crystal  symmetry  method  remark  cell volume per atom [Å³/atom]
LaCoPtAs₂  I-4m2, No. 119  DFT-HSE06  doubtful  19.1
Fe4Co5  I4/mmm  HISS  doubtful: the cell isn't fully relaxed  12.3